Hf₅O₂N₅ (C2/m, #12), interstitial He atom by r2SCAN meta-GGA → change in total magnetic moment of the cell on adding one He atom 0.00 μ_B
Hf₃C₂O (C2/m, #12), interstitial He atom by r2SCAN meta-GGA → change in total magnetic moment of the cell on adding one He atom 0.00 μ_B
Y₃Fe₂Si₃ (Cmcm, #63), interstitial He atom by r2SCAN meta-GGA → change in total magnetic moment of the cell on adding one He atom 0.38 μ_B
rock salt scandium monocarbide, interstitial He atom by r2SCAN meta-GGA → change in total magnetic moment of the cell on adding one He atom 0.00 μ_B
Ni₇AsP₂ (Cc, #9), interstitial He atom by r2SCAN meta-GGA → change in total magnetic moment of the cell on adding one He atom 0.00 μ_B
Cu₅Ge₂ (Cmcm, #63), interstitial He atom by r2SCAN meta-GGA → change in total magnetic moment of the cell on adding one He atom 0.00 μ_B
Hf4S (P2/c), interstitial He by r2SCAN meta-GGA → change in total magnetic moment of the cell on adding one He atom 0.00 μ_B
Sc₂Mn₂C₃ (C2/m, #12), interstitial He atom by r2SCAN meta-GGA → change in total magnetic moment of the cell on adding one He atom 0.00 μ_B